Computed values

At the vdW-DF3-opt1 level, nickel replacing iridium in IrSr2Ge in R3m, no. 160 (dopant: Ni, 25%) shows a density of states N(E) averaged over approximately EF ± 0.4 eV of 0.841 states/eV per atom.
According to r2SCAN meta-GGA, Pb2CdBeAs4 in C2, no. 5 has a density of states N(E) averaged over approximately EF ± 0.4 eV of 0.108 states/eV per atom.